When hexanethiol adsorbed on bare TiN(100) surface (1.16 nm² supercell) is calculated with r2SCAN+rVV10 (remark: crowded by its periodic images), the minimum S(molecule)–Ti(surface) distance is 2.69 Å and the adsorbate net charge from Bader analysis is -0.07 e.
We ran rev-vdW-DF2 on multilayer MoSe2 with 4 layers in AbA–BcB–CbC–BaB registry (stacking sequence read from the bottom up, capital letters denote anions) (remark: not checked against measurements) and found that its in-plane lattice parameter a constrained to the monolayer value is 3.294 Å, its binding energy per interface between layers is 22.73 meV/Å², its electrostatic potential jump from the vacuum below to the vacuum above is -109.8 mV and its out-of-plane polarization P_2D (positive upward) is -0.972 pC/m.
We ran r2SCAN + T-matrix and Boltzmann transport on a vacancy on Ge's site in zinc-blende GeSi (F-43m) (ordered model, charge +2, no free-carrier scattering, 1e20 defects/cm³) (remark: this method missed its lab check on dopants that give free carriers; the real, disordered material conducts heat much less well; a lower structure may have been missed; this charge state may not be the stable one; rough, as an atom is too loosely held to be harmonic; sensitive to a small gap between the defect's levels) and found that its κL at 200 K is 31.1 W/(m K), its κL at 400 K is 20.0 W/(m K) and its κL at 600 K is 15.9 W/(m K).
When the reaction Ru(EtCp)(dmpd) → C14H19Ru* + H* (by C-H scission; Ru(EtCp)(dmpd) = (2,4-dimethylpentadienyl)(ethylcyclopentadienyl)ruthenium) at a full inhibitor layer of butanethiol (bound by BuSH → C4H9S* + ½ H2; 5.7 per nm²), less one molecule per cell, on Ru (0001), bare (supercell area 1.57 nm², p_gas = 10 Pa) is calculated with transition-state theory on optB88-vdW//r2SCAN+rVV10 (remark: not checked against measurements; a higher saddle may lie on the way; assumes that the H is carried off; with estimated vibrations), the log10 of the net turnover frequency in s⁻¹ at 150 °C, neglecting competing reactions is -22.0, the log10 of the net turnover frequency in s⁻¹ at 250 °C, neglecting competing reactions is -18.0 and the log10 of the net turnover frequency in s⁻¹ at 350 °C, neglecting competing reactions is -15.3.
We ran transition-state theory on r2SCAN+rVV10 on the reaction C-H* + RuO4 → C-(RuO4·H)* at a full inhibitor layer of (dimethylamino)dimethyl(octyl)silane (bound by SiMe2(nOct)(NMe2) + H* → SiC10H23* + C2H7N; 0.7 per nm²) on methyl-terminated amorphous SiO2 with residual OH (2.8 Si-CH3 and 1.4 OH per nm²), a model of SiOCH (supercell area 1.45 nm², p_gas = 10 Pa) (remark: not checked against measurements; an unconfirmed saddle; one patch of a glass that a learned potential made; the product can fall back, so it assumes a further step that takes 1 s; the slab may have a lower form; with estimated vibrations) and found that its log10 of the net turnover frequency in s⁻¹ at 150 °C, neglecting competing reactions is -8.4, its log10 of the net turnover frequency in s⁻¹ at 250 °C, neglecting competing reactions is -6.8 and its log10 of the net turnover frequency in s⁻¹ at 350 °C, neglecting competing reactions is -6.5.
When gaseous ZrCl3(OiPr)⁻ (doublet, anion of: trichloro(isopropoxo)zirconium) is calculated with ωB97X-D3(BJ), the max. bond angle Cl-Zr-O is 135 deg.
We ran DFT-r2SCAN on Ta at the bcc Mo Σ3(110) twist grain boundary (replacing Mo at the most open boundary site, coverage of one solute atom per 0.84 nm²) (remark: this method missed its lab check) and found that its solute segregation energy, referenced to a substitutional site in bulk Mo (negative values favour segregation) is 0.07 eV.
We ran DFT-PBEsol on wurtzite Al0.75Sc0.25N with Ge on 12.5% of the cation sites and compensating vacancies on 4.17% of the cation sites (stress-free, one quasi-random Al28Sc12Ge6N48 cell, single domain) (remark: the same calculation in r2SCAN+rVV10 missed its lab check) and found that its piezoelectric coefficient d33 is 15.8 pm/V, its piezoelectric coefficient d31 is -5.1 pm/V, its piezoelectric coefficient d15 is -3.2 pm/V and its d33,f (clamped film, along c) is 10.77 pm/V.